Calculated properties

According to DFT-HSE06, the point defect Fe$_\text{B}$ in boron nitride in F-43m (charge 0, spin 5/2, about Td symmetry, nucleus: B with 4 N at 1.56 Å, 3.61 Å from the atom with the most spin, mean of 6 alike) has a nuclear quadrupole coupling constant of ¹¹B of -0.04 MHz and a ∫(ρ↑ − ρ↓) dV over the atom's Voronoi cell of 0.000 electrons.

At the DFT-r2SCAN level, La$_\text{Hf}$–C$_\text{O}$ in monoclinic hafnium dioxide (on the O site with 4 Hf neighbours at a mean 2.20 Å, net spin 1 μB at charge 0 and 0 μB at charge -1) (remark: this method missed its lab check) shows a (-/0) CTL above the VBM of 2.50 eV and a (-/0) CTL below the CBM of 2.09 eV.

At the r2SCAN+rVV10 level, the band of the symmetric C-H stretch of CH2 bonded to C and Zn (one mode per cell) at the reacting site after the step O-SiMe3* + ZnEt2 → O-ZnEt* + SiMe3Et (earlier: SiMe3(NMe2) binds at O-H and loses NMe2 as HNMe2) on alpha-cristobalite SiO$_{2}$ (101) surface carrying 4.9 × 10¹⁴ single silanols/cm² (1.6 nm² cell) (remark: such values missed their lab check in r2SCAN+rVV10; the product may have lower forms) shows a harmonic vibrational wavenumber ν̃ of 2984 1/cm, a 0→1 transition wavenumber (Morse oscillator estimate) of 2851 1/cm and a harmonic frequency ω of the deuterated analog (D for H) of 2173 1/cm.

According to rev-vdW-DF2, a 6-atom gold nucleus on the clean InP(110) surface (unreacted with the surface) (remark: the same calculation in r2SCAN+rVV10 missed its lab check; rests on an intact structure that is metastable against reacting with the surface; the flat form isn't level) has a ΔE(upright or heaped − flat-lying) of 0.16 eV.

At the DFT (LDA) level, Ba-doped monoclinic HfO$_{2}$ (P21/c) with Ba on 6.25% of cation sites and charge-compensating vacancies on 3.12% of O sites (clamped to the polar phase's (111) plane at 0% biaxial strain, in its own lowest orientation, one quasi-random Hf30Ba2O62 cell) (remark: not checked against measurements; the monoclinic phase is strongly distorted) shows an energy referenced to the polar Pca21 film of 32.9 meV per formula unit.

At the ωB97M-V/SMD//B3LYP-D4 level, the first transition state in the aqueous cleavage of the Si-C bond of SiF3-C2H5 (a cluster model of a low-k film, as made or after a plasma) by acid hydrolysis with H3O⁺ (3 further explicit waters, etchant at 1 mol/L, associative path; at this point: Si-O forms) shows a bond order (Wiberg) of the Si–C linkage to the departing fragment of 0.81, an IAO charge on the central Si atom of 1.95 e, an IAO charge on the leaving C of -0.74 e and a Si-O Wiberg bond order (forming bond) of 0.23.

According to DFT-r2SCAN, a Zn atom (bonded to 3 O and 1 H; to 3 O without the defect; 2.00 Å from the defect) at interstitial H (charge -1; as H on metal; nearest metals Zn at 1.8 Å, In at 2.0 Å, Zn at 2.0 Å, Ga at 3.1 Å and Zn at 3.6 Å) in amorphous In-Ga-Zn oxide (In:Ga:Zn = 1:3:2) (remark: such values missed their lab check; a learned potential made the glass; usually not the lowest form at this charge; includes a lasting rearrangement of the glass) has a C_Q (e²qQ/h) of ⁶⁷Zn of -42.7 MHz and an electric field gradient asymmetry parameter of 0.58.

According to r2SCAN+rVV10, the band of the W-F stretch of F bonded to W (one mode per cell) at the reacting site after the step WF6 → WF5* + F* on Ru(0001), with a quarter layer of O in hcp hollows (2×2) (1.0 nm² cell) (remark: such values missed their lab check in r2SCAN+rVV10; the product may have lower forms) has a harmonic vibrational wavenumber ν̃ of 660 1/cm.

According to ωB97X-D3(BJ), the formation of ScBr$_{2}$ and GeH$_{3}$Br from ScBr$_{3}$ and GeH$_{3}$ via gas-phase abstraction has an entropy change from separated reactants to the transition state on the doublet potential energy surface at 298 K and 1 bar of -147.6 J/(mol K) and a zero-point energy correction to the activation enthalpy from separated reactants (doublet pathway) of 10.0 kJ/mol.

According to DFT-r2SCAN, the point defect Ag$_\text{B}$ in cubic boron arsenide in F-43m (remark: this charge state isn't settled) has a silver Bader net charge at a total defect charge of +1 of -0.04 e.

According to DD-PBE0 on HSE06 geometries, Ga$_\text{Si}$–F$_\text{C}$ in 4H-silicon carbide (4H polytype, charge +1, spin 1/2, on the hexagonal site of Si and the quasi-cubic site of C, about C1 symmetry, nucleus: Si with 3 C at 1.85 to 1.86 Å, with the most spin) (remark: this charge is never the stable one) has a ∫(ρ↑ − ρ↓) dV over the atom's Voronoi cell of 0.380 electrons.

At the LAK ΔSCF on r2SCAN geometries level, a metal with a share of the trapped electrons at an O vacancy (charge 0) in amorphous multicomponent oxide with In, Ga and Zn cations in a mole ratio of 2:3:1 (remark: not checked against measurements; a learned potential made the glass; some sites include a lasting rearrangement of the glass) shows a Ga 2p XPS binding-energy shift from the element's average in the defect-free film (mean over 32 Ga-occupied sites) of -0.39 eV, a Ga 2p XPS binding-energy shift from the element's average in the defect-free film (lowest of 32 sites occupied by Ga) of -1.12 eV, a ΔBE(Ga 2p) relative to the Ga mean in the defect-free film (max of 32 Ga sites) of 0.12 eV, a 1σ of the Ga 2p CLS (N = 32 sites with Ga as that atom) of 0.31 eV, a mean Ga 2p binding energy of the 29 sites bound to 3 O minus that of all Ga atoms in the defect-free film of -0.38 eV and a mean Ga 2p binding energy of the 3 sites bound to 4 O minus that of all Ga atoms in the defect-free film of -0.50 eV.

According to DFT-r2SCAN, a Ga atom (bonded to 4 O; 3.55 Å from the defect) at an O vacancy holding two H (charge +2; as one H on metal and a hydroxyl; the missing O was bonded to 3 Ga; nearest metals Ga at 1.6 Å, Ga at 2.6 Å, Ga at 3.0 Å, Ga at 3.3 Å and Ga at 3.3 Å) in amorphous Ga-Zn oxide (Ga:Zn = 5:1) (remark: such values missed their lab check; a learned potential made the glass) has a ⁷¹Ga quadrupole coupling C_Q (eQV_zz/h) of 14.2 MHz and an electric field gradient asymmetry parameter of 0.78.

At the rev-vdW-DF2 on r2SCAN+rVV10 geometries level, a single In adatom on free-standing pristine monolayer 1H-WSe$_{2}$ under 2% biaxial tensile strain (remark: the same calculation in r2SCAN+rVV10 missed its lab check) shows an adsorption energy at the most stable site, relative to the isolated atom (positive = bound) of 0.95 eV and a ΔE$_{TS}$ for atom permeation, referenced to the gas-phase atom of 3.65 eV.

At the r2SCAN+rVV10 level, the reaction Sn-O + CH3OH → Sn-OCH3 + H-O of one molecule with one Sn-O bond in SnO$_{2}$ in the amorphous state (at one 2.11 Å bond picked as typical, with the attacked Sn bonded to 6 O, and the leaving O to 3 Sn at angles of 104° and 104° to the bond, in the product) (remark: a learned potential made the glass; other bonds change too; the molecule falls apart with no barrier) shows a distance between the attacked Sn and the leaving O of 3.28 angstrom, a distance from the molecule-derived O to the attacked Sn site of 2.13 angstrom, an O(molecule)–H(transferred) distance of 1.60 angstrom and a distance d(O–H) between the leaving and transferred atoms of 0.99 angstrom.

At the DFT-r2SCAN level, an O atom (of a hydroxyl; neighbours Ga at 2.04 Å (which has 5 O), Zn at 2.08 Å (4 O); H at 0.979 Å; 0.98 Å from the defect) at interstitial H (charge +1; as a hydroxyl; nearest metals Ga at 2.4 Å, Zn at 2.5 Å, Zn at 2.6 Å, Zn at 2.8 Å and Ga at 2.9 Å) in amorphous gallium-zinc oxide (1:2 Ga:Zn) (remark: not checked against measurements; a learned potential made the glass; includes a lasting rearrangement of the glass; without the cell's charged background, about 0.2 eV higher per unit of positive charge; with the core hole its sign may differ) shows an initial-state O 1s core-level shift (CLS) from the mean O binding energy in the defect-free film of 0.44 eV and a ΔE$_{B}$(O 1s, initial state) with respect to the same site in the defect-free cell of 0.43 eV.